Simulation summary

1. CsHgTaCl6 (#149): HSE calculated direct band gap 2.24 eV, calculated band gap including spin-orbit coupling 2.10 eV, calculated Eg^dir (with SOC) 2.14 eV
2. Tl2MoCl6 (I4/mmm): HSE calculated direct band gap 1.51 eV
3. Li2CeAlH8 (#2): HSE calculated direct band gap 2.72 eV
4. C19H16O3 (#2): HSE calculated direct band gap 2.35 eV, calculated band gap including spin-orbit coupling 2.35 eV
5. NaCa2BiCl8 (#10): HSE calculated direct band gap 4.64 eV, calculated band gap including spin-orbit coupling 3.63 eV, calculated Eg^dir (with SOC) 3.69 eV
6. Na2MnIn2O6 (#12): r2SCAN+U calculated direct band gap 2.62 eV
7. Rb2AgHCl6 (P21/c): HSE calculated direct band gap 1.98 eV, calculated band gap including spin-orbit coupling 1.97 eV
8. Eu2(SO4)3 (#167): HSE calculated direct band gap 3.08 eV
9. Tl2Ag2PaSe4 (#12): r2SCAN+rVV10 calculated direct band gap 0.32 eV, calculated band gap including spin-orbit coupling 0.11 eV
10. K2TlI3 (#71): HSE calculated direct band gap 4.04 eV, calculated band gap including spin-orbit coupling 3.50 eV, calculated Eg^dir (with SOC) 3.51 eV
11. RbZnInAs2 (#12): HSE calculated direct band gap 1.10 eV, calculated band gap including spin-orbit coupling 1.06 eV
12. BaEuGa4O8 (#44): HSE calculated direct band gap 0.74 eV
13. C24H28N4O14 (P1): HSE calculated direct band gap 2.73 eV, calculated band gap including spin-orbit coupling 2.62 eV
14. Ba3SrSn2 (#72): r²SCAN calculated direct band gap 0.23 eV, calculated band gap including spin-orbit coupling 0.14 eV
15. TlNiF6 (P-1): HSE calculated direct band gap 3.09 eV, calculated band gap including spin-orbit coupling 2.77 eV
16. ZnIn2Te4 (#111): HSE calculated direct band gap 1.53 eV, calculated band gap including spin-orbit coupling 1.22 eV, calculated Eg^dir (with SOC) 1.22 eV [experiment: ZnIn2Te4 (I-4): band gap 1.4 eV (indirect, photoconductivity); ZnIn2Te4 (phase not stated): smallest direct gap 1.87 eV (300 K, unpolarized, reflection)]
17. NaBaVO4 (Cmcm): HSE calculated direct band gap 4.98 eV, calculated band gap including spin-orbit coupling 4.97 eV
18. KCdAsBr6 (#149): HSE calculated direct band gap 3.80 eV, calculated band gap including spin-orbit coupling 3.64 eV, calculated Eg^dir (with SOC) 3.66 eV
19. CuMgMn3O8 (#12): HSE calculated direct band gap 2.35 eV
20. BaNiF5 (#71): HSE calculated direct band gap 3.98 eV
21. Li3Sc2PuS6 (#12): HSE calculated direct band gap 2.28 eV
22. AuSnSbTe3 (#11): r2SCAN+rVV10 calculated direct band gap 0.55 eV, calculated band gap including spin-orbit coupling 0.35 eV
23. C30H34O2 (#2): HSE calculated direct band gap 4.07 eV, calculated band gap including spin-orbit coupling 4.01 eV
24. HfZr3O8 (#1): GW (G0W0@r2SCAN) calculated direct band gap 6.11 eV, quasiparticle renormalization factor Z at the VBM 0.77, renormalisation factor Z at the conduction-band minimum 0.81, calculated band gap including spin-orbit coupling 5.87 eV, calculated Eg^dir (with SOC) 6.11 eV
25. Ra2YV3O8 (#65): r2SCAN+U calculated direct band gap 0.16 eV, calculated band gap including spin-orbit coupling 0.17 eV
26. SrCaMnTiO6 (#4): HSE calculated direct band gap 2.91 eV
27. AgCu2RuF8 (#2): HSE calculated direct band gap 2.06 eV
28. C13H13BrN2O4 (#2): HSE calculated direct band gap 3.04 eV, calculated band gap including spin-orbit coupling 3.01 eV
29. ZrTiIr2Sb2 (#6): HSE calculated direct band gap 1.85 eV, calculated band gap including spin-orbit coupling 1.66 eV, calculated Eg^dir (with SOC) 1.72 eV
30. FeGaCl5 (#15): HSE calculated direct band gap 4.02 eV
31. BaFeBr4 (#98): HSE calculated direct band gap 3.61 eV
32. NaCrSnSe4 (#6): HSE calculated direct band gap 1.42 eV, calculated band gap including spin-orbit coupling 0.98 eV